First-principles data

We ran scalar-relativistic r2SCAN on an isolated neutral Ti–Tc atom pair (lowest-energy electronic state found) and found that its energy of the next electron configuration found above the lowest at 0.35 Å separation is 0.46 eV, its energy of the next electron configuration found above the lowest at 0.45 Å separation is 0.18 eV, its energy of the next electron configuration found above the lowest at 0.6 Å separation is 0.35 eV, its energy of the next electron configuration found above the lowest at 1.6 Å separation is 0.90 eV and its energy of the next electron configuration found above the lowest at 1.8 Å separation is 0.33 eV.